First-principles data

With r2SCAN+rVV10, we obtain for SrCCl (C2/m) a volumetric mass density of 3.21 g/cc, an energy relative to competing phases of 73 meV atom⁻¹ and a cohesive energy per atom of 5.16 eV atom⁻¹.

With r2SCAN+rVV10, we obtain for TlCuThSe₃ (Cmcm) a volumetric mass density of 7.57 g/cc, an energy relative to competing phases of -23 meV atom⁻¹ and a cohesive energy per atom of 4.71 eV atom⁻¹.

With r²SCAN, we obtain for Pb₃BrF₅ (Pm) a volumetric mass density of 7.77 g/cc, an energy relative to competing phases of 84 meV atom⁻¹ and a cohesive energy per atom of 3.80 eV atom⁻¹.

Calculations on K₂BaO₂ (R3̄m) with r2SCAN+rVV10 yield a volumetric mass density of 3.70 g/cc, an energy relative to competing phases of 74 meV atom⁻¹ and a cohesive energy per atom of 3.74 eV atom⁻¹.

With r2SCAN+rVV10, we obtain for Ge₃O₅F₂ (Immm) a volumetric mass density of 5.49 g/cc, an energy relative to competing phases of 38 meV atom⁻¹ and a cohesive energy per atom of 4.85 eV atom⁻¹.

Calculations on ThTeF₂ (I4̄m2) with r2SCAN+D4 yield a volumetric mass density of 7.05 g/cc.

With r²SCAN, we obtain for ordered Sr₀.₂₅Ca₀.₇₅O (Cmmm) a volumetric mass density of 3.86 g/cc, an energy relative to competing phases of 29 meV atom⁻¹ and a cohesive energy per atom of 5.55 eV atom⁻¹.

With r²SCAN, we obtain for BaYS₂ (R3̄m) a volumetric mass density of 4.65 g/cc, an energy relative to competing phases of 15 meV atom⁻¹, a cohesive energy per atom of 5.35 eV atom⁻¹ and an electronic DOS g(EF) of 0.37 per eV per atom.

Calculations on sodium yttrium oxide (C2/m) with r²SCAN yield a volumetric mass density of 4.40 g/cc, an energy relative to competing phases of -123 meV atom⁻¹ and a cohesive energy per atom of 5.77 eV atom⁻¹.

Calculations on yttrium(III) selenide (Fddd) with r2SCAN+rVV10 yield a volumetric mass density of 4.82 g/cc, an energy relative to competing phases of -69 meV atom⁻¹ and a cohesive energy per atom of 5.55 eV atom⁻¹. In experiments on it, the density is 5.13 g/cm³.

Calculations on chalcopyrite beryllium silicon nitride (I4̄2d) with r²SCAN yield a volumetric mass density of 3.25 g/cc, an energy relative to competing phases of -141 meV atom⁻¹ and a cohesive energy per atom of 5.91 eV atom⁻¹. Measurements on BeSiN2 (wurtzite, P63mc) find a density of 3.24 g/cm³ (X-ray density).

With r2SCAN+D4, we obtain for molybdenite (molybdenum disulfide) (P6₃/mmc) a volumetric mass density of 4.83 g/cc and an energy relative to competing phases of -252 meV atom⁻¹. In experiments on it, the density is 4.9 g/cm³ (molybdenite).

Calculations on NaLuTiO₄ (P4̄2₁m) with r2SCAN+rVV10 yield a volumetric mass density of 6.06 g/cc, an energy relative to competing phases of 15 meV atom⁻¹ and a cohesive energy per atom of 6.44 eV atom⁻¹.

With GGA-PBE, we obtain for ThAl₂ (P6/mmm) a volumetric mass density of 6.76 g/cc, an energy relative to competing phases of -41 meV atom⁻¹, a cohesive energy per atom of 4.83 eV atom⁻¹ and an electronic DOS g(EF) of 0.20 per eV per atom. In the lab, it shows a density of 6.822 g/cm³ (X-ray density).

With r²SCAN, we obtain for Sr₂AgO₂Cl (R3̄m) a volumetric mass density of 4.38 g/cc, an energy relative to competing phases of -5 meV atom⁻¹ and a cohesive energy per atom of 4.53 eV atom⁻¹.

Calculations on RaBaO₂ (Fd3̄m) with r²SCAN yield a volumetric mass density of 7.33 g/cc, an energy relative to competing phases of 5 meV atom⁻¹ and a cohesive energy per atom of 4.93 eV atom⁻¹.